Computed values

HSE06 hybrid DFT gives the (110) surface of Ti4AgAl5 (space group P4/mmm) (4.0 Å film) a computed energy gap of 0.00 eV.
DFT (PBEsol) predicts that Tl2VCl5F (space group I4mm, tetragonal) has an E_f of -1.35 eV per atom.
HSE06 hybrid DFT predicts that a neutral vacancy on the vanadium sublattice (v_V) in MgVSiO5 (space group Cc, monoclinic) (32-atom simulation cell) has a computed largest E_g near the Fermi energy of 2.115 eV, a computed electronic gap between occupied and empty levels of 2.115 eV, a total spin moment m_s of the cell of 1 μB and a highest spin moment of any atom of 0.617 μB.
HSE06 hybrid DFT predicts that the (010) surface of La3PtCu (space group C2/m) (6.1 Å film) has a computed energy gap of 0.00 eV.
MACE-MPA-0 (machine-learned potential) predicts that neutral copper on the silver site (CuAg) in AgCu6 (space group R-3, rhombohedral) (in the copper-rich limit, using a cell of 28 atoms) has an E_f of 0.10 eV.
r2SCAN+SOC predicts that arsenic substituting for tellurium (AsTe) (site 1 of 2) in Cd2Hg2SeTe3 (space group Pmm2, orthorhombic) (1-in-12 replacement) (remark: doubtful: it includes the strain energy of another functional's geometry) has a substitution energy of 1.07 eV.
MACE-MPA-0+D3(BJ) (machine-learned potential) gives In5AsSb4 (space group I-4, tetragonal) (remark: without LO-TO splitting) a highest phonon wavenumber at q = 0 (without LO–TO splitting) of 208 cm^-1.
r2SCAN+D3(BJ)-ATM predicts that Ru4Cu3O12 (space group Im-3, cubic) has an electronic DOS in a window of about ±0.4 eV centered on the Fermi energy of 0.659 states/eV per atom.